Computed values

hexagonal Sr₃PtIn₃Sn₂ (P6̄2m, No. 189), +0.5% strain applied along the [0001] axis | r²SCAN | cell volume per atom: 27.9 A^3/atom
trigonal Pd₂BiTe₃ (P3̄m1, No. 164) | SG4 | cell volume per atom: 24.3 A^3/atom